[r²SCAN] BaPbBi₄NiTiSi₁₂O₃₆ (P3): magnetic moment per atom = 0.0 μB/atom
[r²SCAN] CoMn₃MoN₅ (Cmc2₁): density = 6.74 g/cm3, signed distance to the hull of all other phases (positive above) = 49 meV per atom, cohesive energy E_c = 4.84 eV atom⁻¹, DOS(E_F) = 0.28 per eV per atom
[r²SCAN] BeThPO4N (P21/c): formation energy = -2.8 eV atom⁻¹
[r²SCAN+rVV10] wurtzite-stannite Ag₂HgSnS₄: bulk modulus B = 59 GPa
[r²SCAN] BeSiAs₂ (Pna2₁): density = 4.09 g/cm3, signed distance to the hull of all other phases (positive above) = 13 meV per atom, cohesive energy E_c = 3.83 eV atom⁻¹
[G₀W₀@HSE06] NiSeO₄ (Cmcm), start: HSE06: G₀W₀(HSE06) fundamental gap = 5.67 eV, smallest direct QP gap between same-spin bands from one-shot GW on HSE06 = 6.06 eV, energy separation between spin-up and spin-down conduction band minima from one-shot GW on HSE06 = 0.00 eV, exchange splitting of the valence band maximum from G0W0 on top of HSE06 = 0.00 eV
[r²SCAN] Y₄Cd₃F₁₈ (I4̄3m): mean specific surface energy of the Wulff polyhedron = 0.74 J/m^2, flatness of the Wulff polyhedron = 1, elongation of the crystal's equilibrium form = 1, sphericity of the Wulff shape = 0.97, energy of formation for a particle 5 nanometres in size = -3.638 eV atom⁻¹
[r²SCAN] Cu2Ta3S6 (P63/mmc): average volume per atom = 17 A^3/atom
[r²SCAN+rVV10] Sc₈HTe₁₂ (Amm2), spin-unpolarized: formation energy = -1.3 eV atom⁻¹
[r²SCAN] HfNiAl (Imma): average volume per atom = 15 A^3/atom
[r²SCAN] HoNi₆Pt₂₄Pb (P4/mmm): density = 18.66 g/cm3, signed distance to the hull of all other phases (positive above) = 48 meV per atom, DOS(E_F) = 0.98 per eV per atom
[r²SCAN+rVV10] Pd₈Au₇In₃(100) slab (Cmmm): surface energy σ = 1.5 J/m^2